Calculated properties

r²SCAN+rVV10 predicts that GaMe3 adsorbed on a free monolayer of MoSe2 (molecular adsorption, coverage 0.66 nm⁻²) has a shortest Ga_ads–Se_surf bond distance of 3.10 angstrom.